[DFT-r2SCAN] La-Mg-Al compound La3MgAl2 (P-3m1, No. 164): spin polarisation of the current, negative for the minority spin = 0.00 %, lowest plasma frequency of any direction = 1.79 eV, highest plasma frequency of any direction = 2.05 eV, resistivity times mean free path = 38.5 10⁻¹⁶ Ω m², resistivity times mean free path, along the best axis = 37.5 10⁻¹⁶ Ω m², resistivity times mean free path, along the worst axis = 40.7 10⁻¹⁶ Ω m²
[r²SCAN+rVV10] calcium lanthanum platinum oxide CaLa2PtO6 (P21/c, No. 14), (0 0 1) facet (remark: may be polar): surface energy = 1.81 J/m2
[optB86b-vdW] Al2Te2S (Pmmn): formation energy = -0.64 eV/atom
[DFT-r2SCAN] HoNiBi (F-43m): shear modulus = 57 GPa, Young's modulus = 142 GPa